Calculated properties

Q: What does DFT-HSE06 give for tetragonal NbTi₄N₄ (I4/m)?
A: The lowest zone-center optical phonon frequency (negative if imaginary) is 206.5 cm⁻¹.

Task: estimate the DFT-r2SCAN result for Ca2LaPt2PdPb3 (Amm2).
Answer: lowest zone-center optical phonon frequency (negative if imaginary) 57.36 cm⁻¹

Task: estimate the DFT-HSE06 result for tetragonal ZnPt₆Sc (P4/mmm).
Answer: lowest zone-center optical phonon frequency (negative if imaginary) 82.51 cm⁻¹

Task: estimate the EAM (force field) result for tetragonal PtCo₄Ti₅ (P4/mmm) (remark: doubtful: it relaxed to a cell whose proportions differ from the given one's by over 8%).
Answer: lowest zone-center optical phonon frequency (negative if imaginary) 58.04 cm⁻¹

Task: estimate the DFT (LDA) result for CdAl2Te4 (P-42m).
Answer: lowest zone-center optical phonon frequency (negative if imaginary) 49.59 cm⁻¹, average electronic part of the relative permittivity 8.620 and directionally averaged long-wavelength refractive index 2.936

Q: What does MACE-MPA-0 (machine-learned potential) give for HfTi2B4 (Immm)?
A: The lowest zone-center optical phonon frequency (negative if imaginary) is 174.2 cm⁻¹.

Task: estimate the SevenNet-l3i5 (machine-learned potential) result for monoclinic Bi₂CuF₈ (C2/m).
Answer: lowest zone-center optical phonon frequency (negative if imaginary) -119.9 cm⁻¹

Q: What does PET-OMat-S (machine-learned potential) give for orthorhombic Ni₂Co₃IrRu₂ (Pmmm)?
A: The lowest zone-center optical phonon frequency (negative if imaginary) is 119.5 cm⁻¹.

Q: What does DFT-r2SCAN give for UCoGa5 (P4/mmm)?
A: The lowest zone-center optical phonon frequency (negative if imaginary) is 103.9 cm⁻¹.

Q: What does PET-OMat-S (machine-learned potential) give for HfNb2In (P4/mmm)?
A: The lowest zone-center optical phonon frequency (negative if imaginary) is 113.7 cm⁻¹.

Task: estimate the MACE-MPA-0 (machine-learned potential) result for tetragonal Lu₂AsBi (P4/nmm).
Answer: lowest zone-center optical phonon frequency (negative if imaginary) -27.65 cm⁻¹

Task: estimate the MACE-MPA-0 (machine-learned potential) result for orthorhombic La₂MgPbO₅ (Immm).
Answer: lowest zone-center optical phonon frequency (negative if imaginary) -138.7 cm⁻¹

Task: estimate the PET-MAD-S 1.6 (machine-learned potential) result for tetragonal NbYGe (I4/mmm).
Answer: lowest zone-center optical phonon frequency (negative if imaginary) 115.9 cm⁻¹

Task: estimate the DFT-PBEsol result for orthorhombic Pt₄P₂O₉ (Pnma).
Answer: lowest zone-center optical phonon frequency (negative if imaginary) 17.50 cm⁻¹

Q: What does r2SCAN+D3(BJ) give for monoclinic C₈H₆Se₂ (P2₁/c) (keeping the C₈H₆S₂ lattice)?
A: The lowest zone-center optical phonon frequency (negative if imaginary) is 40.07 cm⁻¹.

Task: estimate the SevenNet-l3i5 (machine-learned potential) result for orthorhombic Ti₅Co₆Ir (Cmmm).
Answer: lowest zone-center optical phonon frequency (negative if imaginary) 69.61 cm⁻¹